CuTi2 (Fmmm, orthorhombic) | PBEsol+DMFT | calculated electronic band gap 0.00 eV
Ir2Nb2Sr (I4/mmm, tetragonal) | vdW-DF3-opt2 | D(E) averaged from about 0.2 eV below to about 0.2 eV above E_F 0.509 states/eV per atom